Calculated properties

| formula | symmetry | theory | density of states within about 0.2 eV of the Fermi level [states/eV per atom] |
|---|---|---|---|
| Bi4AlIn3 | Pm, monoclinic | PBEsol | 0.053 |